Simulation summary

Calculations on CaMg2P2O8 [R3m] with DFT-PBEsol yield a mean electronic relative permittivity of 3.159, a long-wavelength refractive index (mean over directions) of 1.777 and a birefringence (extraordinary less ordinary index) of 0.024.
Calculations on the (110) surface of Li [Im-3m] (7.3 Å film) with DFT-PBE yield a density of states within about 0.2 eV of the Fermi level of 0.526 states/eV per atom.
With DFT-PBEsol, we obtain for Nb substituting for Ta (12-fold site) in Ta3W4Mo [Pmm2] (16.7% Nb) a lattice constant a of 5.110 Å, a lattice constant b of 5.130 Å, a lattice constant c of 5.070 Å, a mean distance from the doped site to its 12 nearest neighbours of 2.857 Å and a change in volume per atom of -0.046 %.
Calculations on the (11-20) surface of BiSb [R3m] (8.9 Å film) with DFT-PBEsol yield a mean distance to the nearest neighbour of 2.974 Å, a distance between the film's outermost nuclei of 7.060 Å and a shortest distance between two atoms of 2.969 Å.
With DFT-r2SCAN, we obtain for ordered ScAuSn₀.₅Ge₀.₅ [P4̄m2] a lattice constant a of 4.491 Å and a lattice constant c of 6.357 Å.
With SevenNet-0+D3(BJ) (machine-learned potential), we obtain for ordered Cd₀.₅Zn₀.₂₅Hg₀.₂₅Te [Cm] a transverse speed of sound in a polycrystal of 1.179 km/s and an elastic Debye temperature of 123.8 K.
With DFT-r2SCAN, we obtain for the Mo_W defect in TaW [Cmmm] (6.25% Mo doping) a density of states within about 0.4 eV of the Fermi level of 0.688 states/eV per atom.
Calculations on In2S2Se [Cc] with RPBE (remark: doubtful) yield a density of states within about 0.4 eV of the Fermi level of 0.013 states/eV per atom.
Calculations on F substituting for O (next to 2 Mn) in Ba2MnFeO6 [P4/mmm] (16.7% F) with DFT-PBEsol yield a density of states within about 0.4 eV of the Fermi level of 0.267 states/eV per atom, a spin polarisation near the Fermi level of 5.76 % and a net spin moment of the cell of 7.48 μB.
With PBEsol+D3(BJ), we obtain for F₃LiMg [Cmcm] an electron effective mass of 0.61 electron masses.
Calculations on the (100) surface of TiMoSi2 [Pmn21] (5.9 Å film) with DFT-PBE yield a surface energy of 1.9 J/m².
With MACE-MPA-0 (machine-learned potential), we obtain for Pb3ZrSn2O9 [Amm2] a volume of 15 Å³ per atom.